Simulation summary

Ba2AlTaO6 (space group P4/mmm) by DFT-LDA (remark: doubtful) => mean electron mass 0.41 electron masses
CdZnSnGeO6 (space group R3), [0001], [1-100] shear strain component = +1.8% by DFT (PBE) => mean electron mass 0.18 electron masses
ZnSnO2 (space group P4mm) by GLLB-SC => mean electron mass 0.34 electron masses
Sr2TiSnO6 (space group P4/m), on the lattice of Sr2HfSnO6 by DFT (PBE) => mean electron mass 0.41 electron masses
Ga2PF (space group R3m) by rev-vdW-DF2 => mean electron mass 0.08 electron masses
Sc2AlN3 (space group C2/m) by DFT (PBE) => mean electron mass 0.28 electron masses
KMnH3 (space group Pm-3m) by DFT (r2SCAN) => mean electron mass 1.39 electron masses
berlinite (AlPO4) (space group P3121), at 10 GPa by DFT (PBEsol) => mean electron mass 0.46 electron masses
K2MgZrO4 (space group F-43m) by DFT (PBE) => mean electron mass 0.50 electron masses
Zn3GaAlO6 (space group R3m), +3% axial strain along [0001] at fixed cross-section by DFT (PBEsol) => mean electron mass 0.21 electron masses
21R-SiC, +1.2% equibiaxial strain in (0001) by GFN1-xTB (tight binding) => mean electron mass 0.58 electron masses [experiment: unstrained SiC (phase not stated): electron mass = 0.6 m_e (mean value)]
B1 LiCl, at a pressure of 1.5 GPa by revPBE+D3(BJ) => mean electron mass 0.43 electron masses